Calculated properties

## Zr3CuP (Cmcm)
PET-MAD-S 1.6 (machine-learned potential) results
lowest optical phonon at the zone centre (negative if imaginary): 80.16 cm⁻¹